Calculated properties

bare TiSi2 (001) substrate (C54 phase), Cl atom (bonded to Mo, and to Ti of the surface; one of 2 alike) of intact adsorbed MoO2Cl2, adsorbate coverage of 0.64 per nm² by r²SCAN on r²SCAN+rVV10 geometries (remark: the thin slab distorts; the surface is metastable, as it has a lower form; partly dissociated, with a bond stretched by over 18%; at best metastable, as a reacted form is lower) → Bader charge of Cl (ground state) -0.67 e, Bader charge of Cl (with the core hole, counting its charge) -0.05 e, adsorbate's gain of Bader electrons with the core hole (which overstates the charge transfer) 0.53, range of the initial-state Cl 2p3/2 shifts over the like atoms (highest less lowest) 0.25 eV
otherwise bare Si(001)-(2×1), reaction Ga(C2H5)2* → GaC2H5* + H* + C2H4(g) (β-hydride elimination; the group's β H atom goes to a surface Si atom that is three or more bonds from its site) at the two atoms of one dimer (Si-Ga(C2H5)2 and Si-H), in-plane supercell area 2.36 nm² by transition-state theory on RPBE//r²SCAN+rVV10 (remark: not checked against measurements; the surface rearranged as it relaxed) → log10 of the rate constant of crossing the barrier in s⁻¹ (from the start of the path, 400 °C) 10.2, log10 of the rate constant of crossing the barrier in s⁻¹ (from the start of the path, 600 °C) 10.7, log10 of the rate constant of crossing the barrier in s⁻¹ (from the start of the path, 800 °C) 11.0, log10 of the rate constant of crossing the barrier in s⁻¹ (from the start of the path, 1000 °C) 11.3
borosilicate glass with four B to 15 Si (modelled as Si30B8O72), reaction Si-O + HF → Si-F + H-O of one molecule with one Si-O bond, at one 1.63 Å bond picked for a low transition state, with the attacked Si bonded to 4 O, and the leaving O to 2 Si at an angle of 133° to the bond by transition-state theory on r²SCAN+rVV10 (remark: not checked against measurements; the glass is a bond-switching model; no tunnelling or back reaction) → log10 of the prefactor in s⁻¹ (including the zero-point term, 25 °C) 13.2, log10 of the rate constant in s⁻¹ (once the molecule is beside the bond, 400 °C) 4.2, log10 of the rate per bond in s⁻¹ (in equilibrium with the gas at 1 bar, 400 °C) 1.4, log10 of the prefactor in s⁻¹ (including the zero-point term, 400 °C) 12.4, log10 of the rate constant in s⁻¹ (once the molecule is beside the bond, 900 °C) 7.5, log10 of the rate per bond in s⁻¹ (in equilibrium with the gas at 1 bar, 900 °C) 3.2
MoCl4 on the (110) surface of molybdenum by detailed balance with unit sticking on RPBE//rev-vdW-DF2 (remark: the same calculation in rev-vdW-DF2 missed its lab check on binding energies; some starts fell apart, so it may be short-lived) → log10 of the desorption rate constant in s⁻¹ (200 °C) -19.2, log10 of the desorption rate constant in s⁻¹ (300 °C) -12.7, log10 of the desorption rate constant in s⁻¹ (400 °C) -8.2
single gas-phase pair of neutral K and Ga atoms, lowest electronic state found, classical scattering, repulsive part of the potential, vs. center-of-mass energy by scalar-relativistic Hartree-Fock (remark: not checked against measurements) → momentum-transfer cross section (at 100 eV) 3.75 Å², momentum-transfer cross section (at 300 eV) 2.10 Å², momentum-transfer cross section (at 1000 eV) 1.05 Å², momentum-transfer cross section (at 3000 eV) 0.518 Å²
bare Rh(111) surface, In atom (in C2H6In; bonded to 2 C, and to 3 Rh of the surface) of the adsorbed product of the step InMe3 → InMe2* + Me*, adsorbate coverage of 1.01 per nm² by PBEsol ΔSCF on r²SCAN+rVV10 geometries (remark: not checked against measurements; the product may have lower forms) → core-level In 3d5/2 binding-energy shift (relative to In bonded to 3 C in gaseous InMe3, after adding the adsorbate-free surface's work function) -1.86 eV
clean α-Al2O3(0001), surface Al atom (bonded to 3 O, and to N of the adsorbate; 0.3 Å above the adsorbate-free surface's top heavy atom; one of 3 alike) beside intact adsorbed Hf(NEtMe)4, adsorbate coverage of 0.73 per nm² by HSE06 ΔSCF on r²SCAN+rVV10 geometries (remark: its lab check passed, but had no case like this; its calibration, in a metal, may not carry over) → core-level Al 2p3/2 binding energy (from the vacuum level of the adsorbate-free surface, calibrated to one measured line) 77.93 eV
Ga2O3 with an amorphous structure, O atom (neighbours Ga at 1.88 Å (which has 5 O), Ga at 1.89 Å (5 O), Ga at 1.91 Å (5 O)), non-defective cell, melt-quench realization 4 by HSE06 ΔSCF on r²SCAN geometries (remark: not checked against measurements; a learned potential made the glass) → core-level O 1s binding-energy shift (relative to its element's mean in the defect-free film) 0.05 eV